{"compound": "monoclinic As3 Ga3 Hg1 Se2 Zn1", "space_group": "Cm, monoclinic", "method": "r2SCAN+rVV10", "shallow-donor binding energy in the hydrogenic effective-mass approximation [meV]": 3.9, "aB* of a hydrogen-like donor [Å]": 130.6, "total (electronic + ionic) dielectric constant ε0 for screening of a point charge": 14.2}
{"compound": "tetragonal Cu2 Ir3 Pt19 Si12(113) surface", "space_group": "P-42m, tetragonal", "method": "DFT (r2SCAN)", "remark": "on the IrPt3 side of (113), next to Ir", "Ea(CH₄* dissociation, r2SCAN) [eV]": 0.41, "CH₄ dissociation barrier starting from the gas-phase molecule at the r2SCAN level [eV]": 0.27, "r2SCAN final-state (FS) energy of CH₄ split into neighbouring adsorbates [eV]": -0.13, "r2SCAN transition-state energy for CH₄ dissociation [eV]": 0.27}
{"compound": "orthorhombic Ca1 Ge1 Ni1(101) surface", "space_group": "Pnma, orthorhombic", "system": "no spin", "method": "DFT (r2SCAN)", "surface formation energy [J m⁻²]": 0.68}
{"compound": "trigonal Be9 Po1 Se11 Zn3", "space_group": "P3m1, trigonal", "method": "r2SCANh", "formation energy [eV/atom]": -0.85}
{"compound": "Al3VO6", "space_group": "Pna21", "method": "r2SCAN+U", "net spin moment [μB/atom]": 0.00}
{"compound": "cubic As6 Cu1 Mg4 Rh6", "space_group": "Im-3m, cubic", "method": "DFT (r2SCAN)", "B0 [GPa]": 124}
{"compound": "trigonal As2 Mg1 Zn2", "space_group": "P-3m1, trigonal", "method": "G0W0 with spin-orbit coupling", "calculated band gap [eV]": 0.79}
{"compound": "monoclinic S8 V5", "space_group": "C2/m, monoclinic", "method": "DFT (r2SCAN)", "formation energy [eV/atom]": -1.16}
{"compound": "tetragonal Mn1 Pd15 S16", "space_group": "I-4, tetragonal", "method": "DFT (r2SCAN)", "calculated band gap [eV]": 0.00}
{"compound": "hexagonal Ba2 Ir3 O9", "space_group": "P-62c, hexagonal", "method": "DFT (r2SCAN)", "mass density [g cm⁻³]": 7.58, "cohesive energy (E_coh) [eV/atom]": 5.12}
{"compound": "monoclinic Gd1 I4 K1", "space_group": "P2/m, monoclinic", "method": "hybrid DFT (HSE06)", "max. atomic moment [μB]": 7.02, "magnetic polarization J [T]": 0.00, "energetic preference for ferromagnetism over the lowest-lying alternative ordering [meV per magnetic atom]": 0.0}
{"compound": "tetragonal C1 Mo3", "space_group": "P4/nmm, tetragonal", "method": "DFT (PBEsol)", "mass density [g cm⁻³]": 9.75, "formation energy ΔEcp relative to the most competing phases [meV per atom]": 126, "electronic density of states at the Fermi level N(EF) [per eV per atom]": 0.50}
{"compound": "cubic Ba1 Cu1 Ge1", "space_group": "P2₁3, cubic", "method": "vdW-DF-cx", "mass density [g cm⁻³]": 6.18, "electronic density of states at the Fermi level N(EF) [per eV per atom]": 0.43}
{"compound": "triclinic Be1 Ca16 La7 O48 Sb8", "space_group": "P1, triclinic", "method": "r2SCANh", "calculated Eg (direct) [eV]": 1.68, "mass density [g cm⁻³]": 5.07, "formation energy ΔEcp relative to the most competing phases [meV per atom]": 82}
{"compound": "monoclinic Cl4 S1 Sc4 Se3", "space_group": "P2₁/m, monoclinic", "method": "DD-RSH-CAM with spin-orbit coupling", "calculated band gap [eV]": 3.03}
{"compound": "cubic N1 Ni3 Zn1", "space_group": "Pm-3m, cubic", "method": "DFT (r2SCAN)", "shear modulus [GPa]": 77, "Young's modulus E [GPa]": 206}